| crystal | system | functional | remark | result |
|---|---|---|---|---|
| (110) face of silicon capped with hydrogen atoms | reaction H* + H* → H2(g) (recombinative desorption) at two top atoms that face each other across a trough (Si-H and Ge-H), in-plane supercell area 1.25 nm² | transition-state theory on rev-vdW-DF2//r2SCAN+rVV10 | r2SCAN+rVV10 missed its lab check on barriers | lg(k/s⁻¹) at 400 °C -0.2; lg(k/s⁻¹) at 600 °C 3.2; lg(k/s⁻¹) at 800 °C 5.4; lg(k/s⁻¹) at 1000 °C 6.8 |
| α-cristobalite SiO2(101) surface with a single-silanol density of 4.9 nm⁻² | reaction O-V(NMe2)3* → O-VH(NMe2)2* + MeN=CH2 (β-hydride elimination; following O-H* + V(NMe2)4 → O-V(NMe2)3* + HNMe2; the grafted V is bonded to one O of the surface), in-plane supercell area 1.63 nm² | transition-state theory on ωB97M-V//r2SCAN+rVV10 | not checked against measurements; the products lie above the transition state; the reference surface isn't in its lowest form | log10(k/s⁻¹) from the start of the reaction path at 100 °C -14.8; log10(k/s⁻¹) from the start of the reaction path at 200 °C -9.0; log10(k/s⁻¹) from the start of the reaction path at 300 °C -5.3; log10(k/s⁻¹) from the start of the reaction path at 400 °C -2.6 |
| β-Si3N4(0001) surface with 6.0 NH2/nm² and 6.0 NH/nm² | reaction N-Zr(NH2)(NMe2)2* + NH3 → N-Zr(NH2)2(NMe2)* + HNMe2 (co-reactant's ligand exchange; following N-H* + Zr(NMe2)4 → N-Zr(NMe2)3* + HNMe2 and then N-Zr(NMe2)3* + NH3 → N-Zr(NH2)(NMe2)2* + HNMe2; the grafted Zr is bonded to one NH and one NH2 of the surface), A_cell = 1.50 nm² | transition-state theory on rev-vdW-DF2//r2SCAN+rVV10 | r2SCAN+rVV10 missed its lab check on barriers; the products lie above the transition state | log10(k/s⁻¹) from the adsorbed state at 300 °C 7.2; log10(k/s⁻¹) from the adsorbed state at 400 °C 8.1 |
| bare HfO2(-111) in the monoclinic phase | reaction SiH4 → SiH3* + H* (dissociative adsorption), A_cell = 1.31 nm² | transition-state theory on HSE06-D3(BJ)//r2SCAN+rVV10 | r2SCAN+rVV10 missed its lab check on barriers; a higher saddle may lie on the way | log10(k/s⁻¹) from the adsorbed state at 100 °C 11.2; log10(k/s⁻¹) from the adsorbed state at 200 °C 11.7; log10(k/s⁻¹) from the adsorbed state at 300 °C 12.0; log10(k/s⁻¹) from the adsorbed state at 400 °C 12.2 |
| clean silicon (001) surface with a 2×1 reconstruction | reaction AsH2C(CH3)3(g) → AsHC(CH3)3* + H* (dissociative adsorption) at neighbouring atoms of two dimers in one row (bare Si and bare Si), in-plane supercell area 2.36 nm² | transition-state theory on HSE06-D3(BJ)//r2SCAN+rVV10 | r2SCAN+rVV10 missed its lab check on barriers; the path was followed in a higher electronic state | log10(k/s⁻¹) from the adsorbed state at 400 °C 9.8; log10(k/s⁻¹) from the adsorbed state at 600 °C 10.5 |
| TiN(111) terminated by a full NH layer at the next N lattice sites | reaction N-H* + BCl3 → N-BCl2* + HCl (first ligand exchange), in-plane supercell area 0.93 nm² | transition-state theory on r2SCAN+rVV10 | this method missed its lab check on barriers | log10(k/s⁻¹) from the adsorbed state at 400 °C 8.2 |
| clean ZnO(10-10) (wurtzite) | reaction MeOH → OMe* + H* (dissociative adsorption), in-plane supercell area 1.34 nm² | transition-state theory on RPBE//r2SCAN+rVV10 | r2SCAN+rVV10 missed its lab check on barriers | log10(k/s⁻¹) from the adsorbed state at 100 °C 7.1; log10(k/s⁻¹) from the adsorbed state at 200 °C 8.5; log10(k/s⁻¹) from the adsorbed state at 300 °C 9.3; log10(k/s⁻¹) from the adsorbed state at 400 °C 9.9 |
| bixbyite-structure In2O3(111) fluorinated to 3.4 F per nm² | ligand transfer F* + Al(CH3)3 → CH3* + AlF(CH3)2, which hands CH3 to a top In atom (originally bonded to 3 O and 3 F; already with 2 CH3 in place of as many F; already 2.7 Å from its original site), 1.78 nm² slab cell | transition-state theory on rev-vdW-DF2//r2SCAN+rVV10 | r2SCAN+rVV10 missed its lab check on barriers; a higher saddle may lie on the way; the products lie above the transition state; the reagent may bind far more strongly at the surface's O | log10(k/s⁻¹) from the adsorbed state at 150 °C 5.3; log10(k/s⁻¹) from the adsorbed state at 250 °C 6.8; log10(k/s⁻¹) from the adsorbed state at 350 °C 7.8 |
| bare Ti(0001) | reaction NH3 → NH2* + H* (dissociative adsorption), 1.19 nm² cell | transition-state theory on rev-vdW-DF2//r2SCAN+rVV10 | r2SCAN+rVV10 missed its lab check on barriers; its electronic state is in doubt; r2SCAN+rVV10's magnetism here may be an artefact | log10(k/s⁻¹) from the adsorbed state at 100 °C 8.3; log10(k/s⁻¹) from the adsorbed state at 200 °C 9.1; log10(k/s⁻¹) from the adsorbed state at 300 °C 9.6; log10(k/s⁻¹) from the adsorbed state at 400 °C 10.0 |
| otherwise H-covered Ge(001)-2×1 | reaction CH2CH(CH3)2* → H* + CH2C(CH3)2(g) (β-hydride elimination; the group's β H atom goes to the Ge atom that bore the alkyl) at the two atoms of one dimer (Ge-CH2CH(CH3)2 and Ge-H), 2.56 nm² cell | transition-state theory on r2SCAN+rVV10 | not checked against measurements | lg(k/s⁻¹) at 300 °C -10.7; lg(k/s⁻¹) at 400 °C -7.0; lg(k/s⁻¹) at 500 °C -4.3 |
| clean GaN(10-10), strained by +1.5% in its plane | reaction NH3(g) → NH2* + H* (dissociative adsorption; NH2 goes to the Ga atom and H to the N atom) at two bonded surface atoms (bare Ga and bare N), 1.35 nm² cell | transition-state theory on ωB97M-V//r2SCAN+rVV10 | r2SCAN+rVV10 missed its lab check on barriers | log10(k/s⁻¹) from the adsorbed state at 700 °C 9.2; log10(k/s⁻¹) from the adsorbed state at 900 °C 9.9; log10(k/s⁻¹) from the adsorbed state at 1100 °C 10.4 |
| bare GaP(110) | etch step *GaCl2 + Cl2(g) → *GaCl2-Cl + Cl (on 1 P), where Cl is shared with Ga (Cl2 splitting its Cl-Cl bond; once the site has reacted with 2 Cl2), 1.25 nm² cell | transition-state theory on HSE06-D3(BJ)//r2SCAN+rVV10 | not checked against measurements; a barrierless path may exist; a higher saddle may lie on the way; a lower path may exist; the molecule first splits at other atoms; the saddle covers only a later part of the step | log10 of the barrier-crossing rate constant in s⁻¹ from the path's initial state at 25 °C 5.8; log10 of the barrier-crossing rate constant in s⁻¹ from the path's initial state at 250 °C 8.7; log10 of the barrier-crossing rate constant in s⁻¹ from the path's initial state at 600 °C 10.2 |
| amorphous Al2O3 with a surface OH concentration of 7.2 per nm² | reaction O-H* + Si2Cl6 → O-Si(SiCl3)Cl2* + HCl (first ligand exchange; SiCl3 = trichlorosilyl), in-plane supercell area 1.11 nm² | transition-state theory on rev-vdW-DF2//r2SCAN+rVV10 | r2SCAN+rVV10 missed its lab check on barriers; a higher saddle may lie on the way; one patch of a glass that a learned potential made; other bonds change too | log10(k/s⁻¹) from the adsorbed state at 100 °C 11.5; log10(k/s⁻¹) from the adsorbed state at 200 °C 11.8; log10(k/s⁻¹) from the adsorbed state at 300 °C 11.9; log10(k/s⁻¹) from the adsorbed state at 400 °C 12.0 |
| H/InN(0001) | reaction N2H4(g) + H* → N2H3* + H2(g) (exchange with a surface group; the molecule's H atom bonds to the surface group's H atom, and the rest of the molecule stays on the surface) at a surface In atom, 0.75 ML H coverage, 1.30 nm² surface cell | transition-state theory on ωB97M-V//r2SCAN+rVV10 | not checked against measurements; other bonds change too | log10(k/s⁻¹) from the adsorbed state at 400 °C 6.5; log10(k/s⁻¹) from the adsorbed state at 550 °C 7.7; log10(k/s⁻¹) from the adsorbed state at 700 °C 8.6 |
| bare Al(111) facet | reaction AlMe2* → AlMe* + Me* (further dissociation; following AlMe3 → AlMe2* + Me*; the grafted Al is bonded to two Al of the surface), in-plane supercell area 1.10 nm² | transition-state theory on rev-vdW-DF2//r2SCAN+rVV10 | not checked against measurements | lg(k/s⁻¹) at 100 °C 7.8; lg(k/s⁻¹) at 200 °C 8.6; lg(k/s⁻¹) at 300 °C 9.2; lg(k/s⁻¹) at 400 °C 9.5 |
| (111)-oriented BaF2 surface | ligand transfer F* + BCl3 → Cl* + BFCl2, which hands Cl to a top Ba atom (originally bonded to 7 F), 1.48 nm² slab cell | transition-state theory on ωB97M-V//r2SCAN+rVV10 | r2SCAN+rVV10 missed its lab check on barriers; a lower path may exist; the products lie above the transition state; the saddle may be that of another motion | log10(k/s⁻¹) from the adsorbed state at 150 °C 7.4; log10(k/s⁻¹) from the adsorbed state at 250 °C 8.5; log10(k/s⁻¹) from the adsorbed state at 350 °C 9.3 |
| hydroxylated β-phase Ga2O3(010) surface, with terminal and bridging OH densities of 5.8 and 5.8 nm⁻² | reaction O-H* + Sn(NMe2)4 → O-Sn(NMe2)3* + HNMe2 (first ligand exchange), A_cell = 1.37 nm² | transition-state theory on rev-vdW-DF2//r2SCAN+rVV10 | r2SCAN+rVV10 missed its lab check on barriers; a lower path may exist; the products lie above the transition state | log10(k/s⁻¹) from the adsorbed state at 100 °C 11.1; log10(k/s⁻¹) from the adsorbed state at 200 °C 11.4; log10(k/s⁻¹) from the adsorbed state at 300 °C 11.6; log10(k/s⁻¹) from the adsorbed state at 400 °C 11.8 |
| clean amorphous InGaZnO4 surface | reaction AlMe2(OiPr) → AlMe(OiPr)* + Me* (dissociative adsorption), A_cell = 1.16 nm² | transition-state theory on RPBE//r2SCAN+rVV10 | r2SCAN+rVV10 missed its lab check on barriers; a lower path may exist; one patch of a glass that a learned potential made | log10(k/s⁻¹) from the adsorbed state at 100 °C -0.7; log10(k/s⁻¹) from the adsorbed state at 200 °C 1.9; log10(k/s⁻¹) from the adsorbed state at 300 °C 3.7; log10(k/s⁻¹) from the adsorbed state at 400 °C 4.9 |